r2SCAN predicts that InAu4Ag2 [I4/mmm] has a plasma frequency of 7.15 eV, a rms Fermi velocity of 11.4 ×10⁵ m/s, a resistivity times mean free path of 11.9 ×10⁻¹⁶ Ω m², a lowest plasma frequency of 7.04 eV, a highest plasma frequency of 7.20 eV and a resistivity times mean free path along best axis of 11.8 ×10⁻¹⁶ Ω m².

r2SCAN gives NbZnF6 [P-1] an effective density of valence states at 300 K of 7e+20 per cm³.

r2SCAN predicts that ScCoNiSi2 [I-4m2] has a states at the Fermi level of 0.42 per eV per atom.

r2SCAN predicts that LaNa2SbS4 [Imma] has a hole mass (along c) of 0.55 m_e, a hole mass (along a) of 1.3 m_e and a hole mass (along b) of 1.5 m_e.

r²SCAN+rVV10 predicts that SnLiRbSe2 [C2/m] has a distance to the next valence band of 0.39 eV.

r2SCAN gives Zn2Pd4Ba3 [C2/m] a plasma frequency of 3.08 eV, a rms Fermi velocity of 4.60 ×10⁵ m/s, a resistivity times mean free path of 25.2 ×10⁻¹⁶ Ω m², a lowest plasma frequency of 1.96 eV, a highest plasma frequency of 3.79 eV and a resistivity times mean free path along best axis of 17.6 ×10⁻¹⁶ Ω m².

r2SCAN gives Sn4RhMn [I422] a mean Bader basin volume (Mn) of 13.2 Å³, a mean Bader basin volume (Rh) of 19.4 Å³ and a mean Bader basin volume (Sn) of 22.1 Å³.

r²SCAN+rVV10 gives Y4SbSe3 [I4/mmm] an energy of formation of -1.87 eV/atom.

r2SCAN gives Al2Pd4YLa [P-6m2] a unscreened plasma energy of free electrons of 4.73 eV, a least unscreened plasma energy over polarisations of 3.32 eV, a lowest plasmon of 12.09 eV, a plasmonic quality −ε1/ε2 at 633 nm of 0.79, a sunlight absorbed by an opaque piece of 37 % and a daylight through a 10 nm film of 52 %.

r2SCAN gives Ga2ZnPdBa [I-4m2] a nearest neighbours (Pd–Ga) of 2.58 Å, a nearest neighbours (Zn–Ga) of 2.58 Å and a nearest neighbours (Ba–Pd) of 3.46 Å.

r²SCAN+rVV10 predicts that ordered K3AuI1.5Cl0.5 [C2/m] has a volume of 38.2 Å³/atom.

r2SCAN gives Zn2Au2LaCa [P-3m1] a permittivity at 633 nm (ε1) of -7.9 and a permittivity at 633 nm (ε2) of 11.

r2SCAN predicts that In3ZnIr2Ca2 [Cm] has a volume of 21.6 Å³/atom.

r²SCAN+U predicts that Mn6O7F5 [Amm2] has a net moment of 0.06 μB/atom.

r²SCAN+rVV10 gives Cs5P2Br2 [Cmce] an electrons per atom (filled shells, Cs 5p) of 6.0, a band centre from the valence band top (filled shells, Cs 5p) of -10.41 eV, an electrons per atom (filled shells, P 3p) of 4.2, a band centre from the valence band top (filled shells, P 3p) of -2.25 eV, an electrons per atom (filled shells, Br 4p) of 5.8 and a band centre from the valence band top (filled shells, Br 4p) of -4.64 eV.

r²SCAN+U+rVV10 gives VRb6Cl8 [Fm-3m] a net moment of 0.20 μB/atom.